First-principles data

Crystal  Symmetry  Case  Functional  Remark  Electron band mass [mₑ]  measured
krypton (Kr)  P6$_{3}$/mmc, No. 194  +2% uniaxial strain along [1-100]  TASK  -  0.54  unstrained Kr (solid, Fm-3m): electron mass 0.5 m_e (from Wannier series of methyl iodide impurity, impurity absorption spectra)
potassium manganese chloride (KMnCl$_{3}$)  Pm$\bar{3}$m, No. 221  -2% biaxial strain in the (111) plane  HSE06  -  0.35  -
TiGeO$_{4}$  I$\bar{4}$, No. 82  +1.5% biaxial strain in the (001) plane  BEEF-vdW  doubtful  3.64  -
Mg$_{4}$Ge$_{3}$Se$_{5}$Te$_{2}$  R3m, No. 160  -1% biaxial strain in the (0001) plane  r2SCAN  -  0.26  -
CaCu2In2S5  P1  -  PBEsol  doubtful: the gap is so narrow that the bands may be inverted  0.10  -
InCuSiTe$_{4}$  I$\bar{4}$, No. 82  -  WC  doubtful  0.14  -
B$_{2}$Al$_{5}$P$_{7}$  R3m, No. 160  at 6 GPa  PBEsol  -  0.35  -
Si$_{2}$H$_{7}$NS  Cc, No. 9  -0.75% biaxial strain in the (001) plane  SCAN  doubtful: the cells may differ in a second way, such as a distortion that only some of them made, so their differences needn't come from the stated change  0.81  -
Mo$_{3}$S$_{4}$Se$_{2}$  Cm, No. 8  -1.5% biaxial strain in the (001) plane  OFR2  doubtful  0.62  -
potassium magnesium copper telluride (KMgCuTe$_{2}$)  P2/c, No. 13  -  HLE16  -  0.79  -
ZrMg$_{2}$GeN$_{4}$  P2/m, No. 10  -  r2SCAN  doubtful  0.49  -
C$_{10}$H$_{10}$Cl$_{2}$CdN$_{6}$O$_{2}$  P$\bar{1}$, No. 2  -1.2% biaxial strain in the (001) plane  rVV10  doubtful  4.60  -
CsSbTe$_{2}$  R3m, No. 160  +1.2% shear strain between [0001] and [11-20]  r2SCAN  -  0.16  -
CdBH5  C2/c  -0.5% biaxial strain in the (001) plane  r2SCAN  -  0.59  -
Cu$_{2}$SiS$_{2}$Te  Imm2, No. 44  on the lattice of Cu2GeS2Te  PBEsol  -  0.28  -
Hf3TeSeS4  -  2D sheet  r2SCAN  doubtful  0.43  -
scandium silver oxide (ScAgO$_{2}$)  P3m1, No. 156  -  r2SCAN  -  0.46  -
defect chalcopyrite cadmium thioaluminate  I$\bar{4}$, No. 82  -  LDA  -  0.27  -
orthorhombic zinc silicon nitride  Pna2$_{1}$, No. 33  -  PBEsol  -  0.33  -
Hg$_{3}$AsI$_{3}$  Pm, No. 6  -  r2SCAN  -  0.08  -
cadmium manganese sulfide (CdMnS$_{2}$)  Cm, No. 8  -0.5% biaxial strain in the (100) plane  SCAN  -  0.26  -
ordered AgTa$_{0.5}$Nb$_{0.5}$O$_{3}$  R3, No. 146  -  r2SCAN  -  0.77  -
NaCs$_{2}$NF$_{6}$  Fm$\bar{3}$m, No. 225  -  rev-vdW-DF2  -  1.56  -
Cd2Mg3S3Se2  Imm2  +0.8% biaxial strain in the (010) plane  BEEF-vdW  -  0.20  -
carbon dioxide (CO$_{2}$)  Pbcn, No. 60  -  HISS  -  0.72  -
In$_{3}$AsS$_{3}$  Cm, No. 8  -  PBEsol  doubtful: the gap is so narrow that the bands may be inverted  0.10  -
ordered Hf$_{0.5}$Ti$_{0.5}$MoO$_{5}$  P$\bar{1}$, No. 2  +2.4% uniaxial strain along [001], other dimensions held  r2SCAN  -  1.14  -
lithium calcium lead chloride (Li$_{2}$CaPbCl$_{6}$)  R3, No. 146  -3% uniaxial strain along [0001]  r2SCAN  -  1.04  -
strontium lead selenide (SrPb$_{2}$Se$_{3}$)  Immm, No. 71  -  PBEsol  -  0.20  -
Na$_{2}$BaGeSSe$_{3}$  Cm, No. 8  -  HSE06  -  0.46  -
ordered Mg$_{0.5}$Hg$_{0.5}$S  P3m1, No. 156  -  HSEsol  -  0.16  -
ordered Mg$_{0.5}$Hg$_{0.25}$Zn$_{0.25}$S  I$\bar{4}$2m, No. 121  +2.25% shear strain between [100] and [001]  PBEsol  -  0.19  -